Simulation summary

NiMn3Cr8S16 in R3m, rhombohedral / r2SCAN / formation energy per atom: -1.05 eV atom⁻¹
SrCa11 in P6/mmm, hexagonal / r2SCAN / normalized volume derivative of the magnetic moment, (V/M)(dM/dV): -0.68 / B: 16.4 GPa
La2Rh4PdSn3 in P-4m2, tetragonal / r2SCAN / lightness in the CIE L*a*b* color space: 75 / CIELAB a*: 5 / CIE b*: 1 / chroma in the CIE L*a*b* colour space: 5
MnNi4Zn in C2/m, monoclinic / r2SCAN / mean atomic volume: 11.4 Å³/atom